| crystal | symmetry | system | functional | remark | result |
|---|---|---|---|---|---|
| NO adsorbed on Rh(111) | - | 1.01 nm² of surface per periodic cell | r²SCAN+rVV10//rev-vdW-DF2 | the slab's lower magnetic state isn't used | average E_ads at 1.0 adsorbates/nm², negative for exothermic adsorption -2.76 eV; average E_ads at 4.0 adsorbates/nm², negative for exothermic adsorption -2.72 eV; average E_ads at 6.0 adsorbates/nm², negative for exothermic adsorption -2.68 eV; average E_ads at 7.9 adsorbates/nm², negative for exothermic adsorption -2.65 eV; average E_ads at 9.9 adsorbates/nm², negative for exothermic adsorption -2.52 eV; average E_ads at 11.9 adsorbates/nm², negative for exothermic adsorption -2.37 eV |
| beta-Ga2O3 | C2/m | N on O's site next to a vacancy of Ga, charge -1, spin 1/2, on the Ga site with 4 O at a mean 1.84 Å and the O site with 3 Ga at a mean 1.87 Å, about C1 symmetry, nucleus: Ga with 3 O at 1.83 to 1.88 Å and 1 N at 1.93 Å, 1.93 Å from the atom with the most spin | PBEsol on HSE06 geometries | this charge is never the stable one | ⁶⁹Ga quadrupolar coupling constant CQ 35.5 MHz; Voronoi atomic spin population ρ 0.009 electrons |
| antipolar o-HfO2 (Pbca) doped with 6.25 cat.% La and with F on 3.12% of the anion sites | - | 0 GPa, Hf30La2O62F2 quasirandom supercell, single configuration | r2SCAN meta-GGA | not checked against measurements | ΔE vs. Pca2_1 -7.7 meV per formula unit |
| gas-phase ion-pair formation e⁻ + tBu-dad → (CH3)3CNCH⁺ + (CH3)3CNCH⁻ + e⁻ | - | parent molecule: 1,4-di-tert-butyl-1,4-diazabutadiene | PBE0-D3(BJ)//ωB97X-D3(BJ) | not checked against measurements | thermochemical threshold at 0 K 9.37 eV |
| surface reaction SiH3SiH2SiH2_ads → SiH2SiH2_ads + SiH3_ads on tetragonal MoSi2(112), Si termination | - | - | rev-vdW-DF2 | this method missed its lab check | reaction barrier measured from the adsorbed reactant 0.79 eV |
| unmodified gold (111) | - | ordered monolayer of the thiol C11H24S (R-SH → RS* + ½ H2, R = undecyl) | r²SCAN+rVV10 on rev-vdW-DF2 geometries | this kind of calculation missed its lab check; without the metal adatoms that real thiolates bind; without the herringbone reconstruction | packing density with the lowest energy per molecule among 3.92, 4.58 and 5.49 3.92 molecules/nm² |
| bare Ru(0001) slab | - | H2 adsorbed on a full inhibitor layer of acetic acid (bound by AcOH → C2H3O2* + ½ H2; 7.6 per nm²), cell footprint 1.57 nm² | r²SCAN+rVV10 | includes a rearrangement of the surface | minimum H(molecule)–Ru(surface) distance 1.78 Å; largest adsorption-induced H–H bond stretch in the molecule 13 %; total Bader charge of the adsorbed molecule 0.04 e |
| 4-atom palladium cluster on the (111) surface of copper | - | most stable flat-lying geometry | r²SCAN+rVV10 | - | minimum Pd-Pd interatomic distance in the cluster 2.71 Å; nearest-neighbour distance to surface Cu 2.45 Å; overall charge state of the cluster from Bader charge analysis -0.67 e; total Hirshfeld spin moment of the cluster 0.0 Bohr magnetons; adhesion energy of the cluster to the support, without cluster relaxation energy (positive = attractive) 9.69 eV |